DFT results

We ran N12 on the yttrium aluminum silicide YAlSi (P4/nmm) and found that its DOS within ~0.2 eV of EF is 0.479 states/eV per atom.
We ran MS2 on Y2CuPd (Fm-3m) and found that its DOS within ~0.2 eV of EF is 0.673 states/eV per atom and its mean Fermi speed is 5.427 10⁵ m/s.
We ran r2SCAN+rVV10 on AsO2SbSc2Zn2 (P4mm) and found that its DOS within ~0.2 eV of EF is 0.142 states/eV per atom.
We ran DFT-LDA on the Sc-Sn compound ScSn (Cmcm) and found that its DOS within ~0.2 eV of EF is 0.570 states/eV per atom and its mean Fermi speed is 4.337 10⁵ m/s.